Relaxed structures from a DFT study of NiGe (Pnma); MnP-type structure, axes b < a < c, in tension along [010]

They can include metastable forms, forms that only their symmetry keeps from distorting, and reference structures, such as a clean host or a free molecule. Many lattices were held, and may come from another functional.

The crystal (NiGe), relaxed in r2SCAN with its tensile strain held at 1% and its other strains free:
{"group": "Pnma", "cell": {"a": 5.287, "b": 3.488, "c": 5.779}, "sites": [["Ge", "4c", 0.1902, 0.25, 0.5879], ["Ni", "4c", 0.0055, 0.25, 0.1925]]}

The crystal (NiGe), relaxed in r2SCAN with its tensile strain held at 2.5% and its other strains free:
{"group": "Pnma", "cell": {"a": 5.25, "b": 3.54, "c": 5.758}, "sites": [["Ge", "4c", 0.1904, 0.25, 0.5904], ["Ni", "4c", 0.0057, 0.25, 0.1932]]}

The crystal (NiGe), relaxed in r2SCAN with its tensile strain held at 5% and its other strains free:
{"group": "Pnma", "cell": {"a": 5.19, "b": 3.626, "c": 5.723}, "sites": [["Ge", "4c", 0.1911, 0.75, 0.5948], ["Ni", "4c", 0.0064, 0.75, 0.1948]]}

The crystal (NiGe), relaxed in r2SCAN with its tensile strain held at 7.5% and its other strains free:
{"group": "Pnma", "cell": {"a": 5.138, "b": 3.712, "c": 5.686}, "sites": [["Ge", "4c", 0.1921, 0.25, 0.5991], ["Ni", "4c", 0.0076, 0.25, 0.1968]]}

The crystal (NiGe), relaxed in r2SCAN with its tensile strain held at 10% and its other strains free:
{"group": "Pnma", "cell": {"a": 5.091, "b": 3.799, "c": 5.652}, "sites": [["Ge", "4c", 0.1937, 0.75, 0.6036], ["Ni", "4c", 0.008, 0.75, 0.1994]]}

The crystal (NiGe), relaxed in r2SCAN with its tensile strain held at 12.5% and its other strains free:
{"group": "Pnma", "cell": {"a": 5.048, "b": 3.885, "c": 5.614}, "sites": [["Ge", "4c", 0.1957, 0.25, 0.6084], ["Ni", "4c", 0.0085, 0.25, 0.2027]]}

The crystal (NiGe), relaxed in r2SCAN with its tensile strain held at 15% and its other strains free:
{"group": "Pnma", "cell": {"a": 4.805, "b": 3.971, "c": 5.94}, "sites": [["Ge", "4c", 0.2495, 0.25, 0.1078], ["Ni", "4c", 0.0005, 0.25, 0.7497]]}

The crystal (NiGe), relaxed in r2SCAN with its tensile strain held at 13.13% and its other strains free:
{"group": "Pnma", "cell": {"a": 5.036, "b": 3.907, "c": 5.601}, "sites": [["Ge", "4c", 0.1964, 0.25, 0.6098], ["Ni", "4c", 0.0088, 0.25, 0.204]]}

The crystal (NiGe), relaxed in r2SCAN with its tensile strain held at 12.81% and its other strains free:
{"group": "Pnma", "cell": {"a": 5.041, "b": 3.896, "c": 5.607}, "sites": [["Ge", "4c", 0.1961, 0.25, 0.6091], ["Ni", "4c", 0.0087, 0.25, 0.2035]]}

The crystal (NiGe), relaxed in r2SCAN with its tensile strain held at 12.5% and its other strains free:
{"group": "Pnma", "cell": {"a": 4.821, "b": 3.885, "c": 5.999}, "sites": [["Ge", "4c", 0.25, 0.75, 0.1027], ["Ni", "4c", 0.0001, 0.25, 0.2501]]}

The crystal (NiGe), relaxed in r2SCAN with its tensile strain held at 8.75% and its other strains free:
{"group": "Pnma", "cell": {"a": 5.115, "b": 3.755, "c": 5.668}, "sites": [["Ge", "4c", 0.1928, 0.25, 0.6014], ["Ni", "4c", 0.0078, 0.25, 0.198]]}

The crystal (NiGe), relaxed in r2SCAN with its tensile strain held at 11.25% and its other strains free:
{"group": "Pnma", "cell": {"a": 5.069, "b": 3.842, "c": 5.635}, "sites": [["Ge", "4c", 0.1946, 0.25, 0.6059], ["Ni", "4c", 0.0082, 0.25, 0.2008]]}

The crystal (NiGe), relaxed in r2SCAN with its tensile strain held at 12.18% and its other strains free:
{"group": "Pnma", "cell": {"a": 5.055, "b": 3.874, "c": 5.614}, "sites": [["Ge", "4c", 0.1953, 0.25, 0.608], ["Ni", "4c", 0.0085, 0.25, 0.2022]]}

The crystal (NiGe), relaxed in r2SCAN with its tensile strain held at 11.87% and its other strains free:
{"group": "Pnma", "cell": {"a": 5.059, "b": 3.863, "c": 5.62}, "sites": [["Ge", "4c", 0.1951, 0.25, 0.6074], ["Ni", "4c", 0.0084, 0.25, 0.2019]]}

The crystal (NiGe), relaxed in PBEsol with its tensile strain held at 1% and its other strains free:
{"group": "Pnma", "cell": {"a": 5.29, "b": 3.487, "c": 5.708}, "sites": [["Ge", "4c", 0.1884, 0.25, 0.591], ["Ni", "4c", 0.0075, 0.25, 0.1891]]}

The crystal (NiGe), relaxed in PBEsol with its tensile strain held at 2.5% and its other strains free:
{"group": "Pnma", "cell": {"a": 5.256, "b": 3.539, "c": 5.678}, "sites": [["Ge", "4c", 0.1883, 0.25, 0.5938], ["Ni", "4c", 0.008, 0.25, 0.1894]]}

The crystal (NiGe), relaxed in PBEsol with its tensile strain held at 5% and its other strains free:
{"group": "Pnma", "cell": {"a": 5.199, "b": 3.625, "c": 5.631}, "sites": [["Ge", "4c", 0.1882, 0.75, 0.5987], ["Ni", "4c", 0.0089, 0.75, 0.1902]]}

The crystal (NiGe), relaxed in PBEsol with its tensile strain held at 7.5% and its other strains free:
{"group": "Pnma", "cell": {"a": 5.149, "b": 3.711, "c": 5.583}, "sites": [["Ge", "4c", 0.1884, 0.25, 0.6035], ["Ni", "4c", 0.0099, 0.25, 0.1914]]}

The crystal (NiGe), relaxed in PBEsol with its tensile strain held at 10% and its other strains free:
{"group": "Pnma", "cell": {"a": 5.124, "b": 3.798, "c": 5.501}, "sites": [["Ge", "4c", 0.1873, 0.75, 0.6094], ["Ni", "4c", 0.011, 0.75, 0.1911]]}

The crystal (NiGe), relaxed in PBEsol with its tensile strain held at 12.5% and its other strains free:
{"group": "Pnma", "cell": {"a": 5.11, "b": 3.884, "c": 5.394}, "sites": [["Ge", "4c", 0.1852, 0.75, 0.6162], ["Ni", "4c", 0.0126, 0.75, 0.1902]]}

The crystal (NiGe), relaxed in PBEsol with its tensile strain held at 15% and its other strains free:
{"group": "Pnma", "cell": {"a": 5.114, "b": 3.97, "c": 5.265}, "sites": [["Ge", "4c", 0.1813, 0.25, 0.6238], ["Ni", "4c", 0.0145, 0.25, 0.1874]]}

The crystal (NiGe), relaxed in PBEsol with its tensile strain held at 17.5% and its other strains free:
{"group": "Pnma", "cell": {"a": 5.154, "b": 4.057, "c": 5.051}, "sites": [["Ge", "4c", 0.1707, 0.75, 0.8669], ["Ni", "4c", 0.0177, 0.75, 0.3229]]}

The crystal (NiGe), relaxed in PBEsol with its tensile strain held at 16.88% and its other strains free:
{"group": "Pnma", "cell": {"a": 5.134, "b": 4.035, "c": 5.126}, "sites": [["Ge", "4c", 0.1746, 0.25, 0.63], ["Ni", "4c", 0.0167, 0.25, 0.1813]]}

The crystal (NiGe), relaxed in PBEsol with its tensile strain held at 16.25% and its other strains free:
{"group": "Pnma", "cell": {"a": 5.125, "b": 4.013, "c": 5.178}, "sites": [["Ge", "4c", 0.1771, 0.75, 0.6277], ["Ni", "4c", 0.0161, 0.75, 0.1836]]}

The crystal (NiGe), relaxed in PBEsol with its tensile strain held at 15.86% and its other strains free:
{"group": "Pnma", "cell": {"a": 5.117, "b": 4.0, "c": 5.212}, "sites": [["Ge", "4c", 0.1787, 0.75, 0.6261], ["Ni", "4c", 0.0156, 0.75, 0.1852]]}

The crystal (NiGe), relaxed in RPBE with its tensile strain held at 1% and its other strains free:
{"group": "Pnma", "cell": {"a": 5.411, "b": 3.562, "c": 5.867}, "sites": [["Ge", "4c", 0.1895, 0.25, 0.5899], ["Ni", "4c", 0.0059, 0.25, 0.1906]]}

The crystal (NiGe), relaxed in RPBE with its tensile strain held at 2.5% and its other strains free:
{"group": "Pnma", "cell": {"a": 5.377, "b": 3.615, "c": 5.839}, "sites": [["Ge", "4c", 0.1895, 0.25, 0.5927], ["Ni", "4c", 0.0062, 0.25, 0.191]]}

The crystal (NiGe), relaxed in RPBE with its tensile strain held at 5% and its other strains free:
{"group": "Pnma", "cell": {"a": 5.319, "b": 3.703, "c": 5.793}, "sites": [["Ge", "4c", 0.1897, 0.25, 0.5975], ["Ni", "4c", 0.007, 0.25, 0.1921]]}

The crystal (NiGe), relaxed in RPBE with its tensile strain held at 7.5% and its other strains free:
{"group": "Pnma", "cell": {"a": 5.268, "b": 3.791, "c": 5.748}, "sites": [["Ge", "4c", 0.1901, 0.25, 0.6023], ["Ni", "4c", 0.008, 0.25, 0.1936]]}

The crystal (NiGe), relaxed in RPBE with its tensile strain held at 10% and its other strains free:
{"group": "Pnma", "cell": {"a": 5.231, "b": 3.88, "c": 5.684}, "sites": [["Ge", "4c", 0.1899, 0.25, 0.1075], ["Ni", "4c", 0.0091, 0.25, 0.6944]]}

The crystal (NiGe), relaxed in RPBE with its tensile strain held at 12.5% and its other strains free:
{"group": "Pnma", "cell": {"a": 5.206, "b": 3.968, "c": 5.607}, "sites": [["Ge", "4c", 0.1888, 0.75, 0.6132], ["Ni", "4c", 0.0104, 0.75, 0.1946]]}

The crystal (NiGe), relaxed in RPBE with its tensile strain held at 15% and its other strains free:
{"group": "Pnma", "cell": {"a": 5.192, "b": 4.056, "c": 5.511}, "sites": [["Ge", "4c", 0.1861, 0.25, 0.6189], ["Ni", "4c", 0.012, 0.25, 0.1934]]}

The crystal (NiGe), relaxed in RPBE with its tensile strain held at 17.5% and its other strains free:
{"group": "Pnma", "cell": {"a": 5.222, "b": 4.144, "c": 5.327}, "sites": [["Ge", "4c", 0.1777, 0.25, 0.627], ["Ni", "4c", 0.0144, 0.25, 0.1862]]}

The crystal (NiGe), relaxed in RPBE with its tensile strain held at 20% and its other strains free:
{"group": "Pnma", "cell": {"a": 5.331, "b": 4.232, "c": 4.992}, "sites": [["Ge", "4c", 0.1601, 0.25, 0.1388], ["Ni", "4c", 0.0166, 0.25, 0.6674]]}

The crystal (NiGe), relaxed in RPBE with its tensile strain held at 16.25% and its other strains free:
{"group": "Pnma", "cell": {"a": 5.193, "b": 4.1, "c": 5.447}, "sites": [["Ge", "4c", 0.1837, 0.25, 0.6222], ["Ni", "4c", 0.0131, 0.25, 0.1917]]}
